## one Ta atom on free-standing pristine monolayer 1H-WSe2, at 4% biaxial tension, at the transition state for passing through
r2SCAN+rVV10 results
remark: the spin state depends on the k-mesh
Hirshfeld spin moment of Ta: 3.33 μ_B
total magnetisation: 5 μ_B